Simulation summary

With DFT-LDA, we obtain for Ag₂GaScS₄ (I4̄) a formation energy per atom of -0.88 eV per atom.

Calculations on Au6In (C2/m) with r²SCAN+SOC yield a formation energy per atom of -0.08 eV per atom.

With MACE-MPA-0 (machine-learned potential), we obtain for CsKLi2Te2 (P4mm) a formation energy per atom of -1.08 eV per atom.

Calculations on IrPt₃ (Pm3̄m) with AM05 yield a formation energy per atom of 0.08 eV per atom.